Within DFT (PBEsol), IrAu<sub>3</sub> (space group Pm-3m) is found to have a volume of 16.4 Å³/atom.

Within rVV10, AuAlF5 (space group P4/n) (remark: without LO-TO splitting) is found to have a highest optical phonon frequency at Γ of 728 cm⁻¹.

CdHgSe2 (space group Imma) was studied in r2SCAN+SOC (remark: doubtful: it includes the strain energy of another functional's geometry), where its ΔE vs. P4/mmm order equals -2.867 meV/atom.

Within PET-OMat-S (machine-learned potential), KMn<sub>4</sub>As<sub>3</sub> (space group P4/mmm) (remark: doubtful: it relaxed to a cell whose proportions differ from the given one's by over 8%) is found to have an enthalpy of formation of -0.23 eV atom⁻¹.